Calculated properties

* Ta5Mo3 (space group P4/mmm), neutral antisite Mo on the Ta sublattice (site 3 of 3), simulation box of 32 atoms: DFT (PBEsol) average DOS within approximately ±0.4 eV of the Fermi level 0.852 states/eV per atom
* HfNi3Ge2 (space group P6_3/mmc): r²SCAN+rVV10 average DOS within approximately ±0.4 eV of the Fermi level 0.545 states/eV per atom
* CoNiSi(001) slab (space group Pnma), thickness t = 10.5 Å: DFT-LDA vacuum work function 4.83 eV
* Ta8Au(001) slab (space group I4/mmm), thickness t = 5.1 Å: HSE06 hybrid DFT (remark: doubtful: it includes the strain energy of another functional's geometry) surface energy σ 2.95 J m⁻²